Computed values

Rh3AgB4 (space group Pmm2), +0.5% uniaxial strain along [001]
functional: PET-OMAD-S (machine-learned potential)
remark: doubtful: it relaxed to a cell whose proportions differ from the given one's by over 8%
atomic volume: 10.3 Å³ per atom